When a Ge•(Si₂Ge) dangling bond near the relaxed Si0.5Ge0.5(001)/SiO2 boundary (0.9 Å into the Si0.5Ge0.5 from interface 1, total charge 0, reaction: Ge• + HCl → Ge-Cl + H) is calculated with HISS (remark: one path at one site in one model; the released atom ends up bonded, not free; an end point may not be fully relaxed; the path dips below its start; not checked against measurements), the relative energy of the initial state (zero: separated neutral dangling bond and HCl gas molecule) is 0.99 eV.